## Ag1 Cu1 S2 Se1 Sn1 (No. 4)
LDA results
remark: doubtful: it includes the strain energy of another functional's geometry
energy of mixing ΔE<sub>mix</sub> (reference states: Ag<sub>2</sub>SnS<sub>2</sub>Se and Cu<sub>2</sub>SnS<sub>2</sub>Se, both in space group Cmc21): -1.819 meV atom⁻¹